Simulation summary

crystal  space group  theory  formation energy from the elements [eV atom⁻¹]
Sc3MoN4  P2/c  r2SCAN+rVV10  -1.85